First-principles data

Calculations on a neutral O vacancy (next to 1 V) in HfV2WO10 [P4] (28-atom cell, from the pure elements) with PBEsol yield an energy of formation of 3.8 eV.
Calculations on a neutral Hf-on-Rh antisite in HfRhP [P31m] (27-atom cell) with r2SCAN+SOC yield a density of electronic states g(E) within roughly 0.4 eV on either side of the Fermi level of 0.440 states/eV per atom.
Calculations on selenium-site tellurium in a sheet of MgPSe3 (on 1 of 24 sublattice sites) with PBEsol yield an ionization potential (IP) of 5.8 eV.
Calculations on chlorine-site selenium in Ba3SiCl2 [Immm, no. 71] (on 1 of 10 sublattice sites) with r²SCAN yield a substitutional energy of 0.2 eV.
With HSE06, we obtain for a (11-20) slab of intermetallic MgHf2Ni4Al [P-3m1, no. 164] (10.3 Å thick layer) (remark: doubtful: it includes the strain energy of another functional's geometry) a surface energy γ of 1.9 J/m^2.
Calculations on a 2D form of copper chromium sulfide Cu2CrS4 [I-42m, no. 121] (2 ML) with r2SCAN-L yield a calculated smallest direct gap of 0.750 eV.
Calculations on the (100) surface of SrAgTaS4 [P21/m] (11.8 Å film) with HISS+SOC yield a calculated smallest direct gap of 3.118 eV.
With HSE06, we obtain for the (100) surface of ScHf2Si2 [P4/mbm] (3.5 Å film) (remark: doubtful: it includes the strain energy of another functional's geometry) a surface energy γ of 2.3 J/m^2.
With optB88-vdW, we obtain for silicon-site phosphorus in GeSiCSn [Pmc21, no. 26] (on 1 of 8 sublattice sites) a density of electronic states g(E) within roughly 0.4 eV on either side of the Fermi level of 0.127 states/eV per atom.
Calculations on a neutral interstitial helium atom in AuAg2GeSe4 [I-4, no. 82] (simulation box of 32 atoms) with r²SCAN (remark: doubtful: the cells may differ in a second way, such as a distortion that only some of them made, so their differences needn't come from the stated change) yield a greatest distance moved by any host atom of 0.480 angstrom.
Calculations on a (11-20) slab of cesium scandium cadmium bromide CsScCdBr6 [P312, no. 149] (7.0 Å thick layer) with PET-MAD-S 1.6 (machine-learned potential) yield a surface energy γ of 0.1 J/m^2.
With evGW@r2SCAN, we obtain for the rubidium lithium chromium oxide RbLiCrO4 [P63, no. 173] a calculated largest eigenvalue gap in the neighborhood of the Fermi level of 7.348 eV and a calculated ε(lowest unoccupied) − ε(highest occupied) of 7.348 eV.
Calculations on a neutral selenium-on-sulfur antisite (next to 4 Cd) in Cd3Zn3S2Se4 [P3m1, no. 156] (supercell size: 48 atoms, reference: pure elements) with LDA (remark: doubtful: it includes the strain energy of another functional's geometry) yield an energy of formation of 0.2 eV.
Calculations on a 2D form of Mo2SeTe3 with PBEsol yield a density of electronic states g(E) within roughly 0.4 eV on either side of the Fermi level of 0.319 states/eV per atom.
With rev-vdW-DF2, we obtain for a (110) slab of titanium selenide Ti2Se [C2/m, no. 12] (9.8 Å thick layer) a density of electronic states g(E) within roughly 0.2 eV on either side of the Fermi level of 1.057 states/eV per atom.
Calculations on a (10-10) slab of intermetallic AgCuNiSn [R-3m, no. 166] (3.8 Å thick layer) with HSE06 yield a workfunction of 3.9 eV.
With r2SCAN+D3(BJ), we obtain for α-Cu3V2O8 a largest local magnetic moment (spin contribution) of 0.687 μB.
With LDA, we obtain for a (10-11) slab of intermetallic MgZr2 [C2/m, no. 12] (8.2 Å thick layer) a density of electronic states g(E) within roughly 0.2 eV on either side of the Fermi level of 1.279 states/eV per atom.
With r²SCAN, we obtain for In4PAsBiSb [Pm, no. 6] a B0 of 49 GPa.
Calculations on Ga3AlAsSb3 [P1, no. 1] with r²SCAN yield a lattice parameter a of 4.266 angstrom, a lattice parameter b of 7.381 angstrom and a c-axis lattice parameter of 7.392 angstrom.
With PBEsol, we obtain for tin-site cadmium in intermetallic Ti3Sn [Pm-3m, no. 221] (on 1 of 8 sublattice sites) a density of electronic states g(E) within roughly 0.4 eV on either side of the Fermi level of 1.439 states/eV per atom.
Calculations on the (101) surface of MgSc5Ni4 [P4/mmm] (12.4 Å film) with HSE06 yield a density of electronic states g(E) within roughly 0.2 eV on either side of the Fermi level of 0.575 states/eV per atom.
Calculations on Ti3Ir2Ge3 [P-62m] with HSE06 (remark: doubtful: it includes the strain energy of another functional's geometry) yield a formation energy per atom of -0.7 eV atom⁻¹.
Calculations on TiCl2 [Fmm2] with r2SCAN+D3(BJ) yield a calculated smallest direct gap of 1.084 eV.